Simulation summary

compound	case	theory	remark	Co 2p3/2 XPS peak position on a Fermi-referenced binding-energy scale calibrated with one measured line [eV]
pristine Co(0001)	surface Co atom (bonded to 9 Co, and to N and Si of the adsorbate; 0.2 Å above the adsorbate-free surface's top heavy atom; one of 2 alike) beside reacted SiH(NMe2)3 (split into C6H18N3Si (on Co) and H (on Co)), coverage 1.19 per nm²	PBEsol ΔSCF on r2SCAN+rVV10 geometries	its lab check passed, but had no case like this; its calibration, in a metal, may not carry over; other products may be lower; about the mean of a spin-split line	778.27